Compound; Space group; Functional; Spin moment of Ti [μB]
Ti4O7; P-1; optB88-vdW; 0.27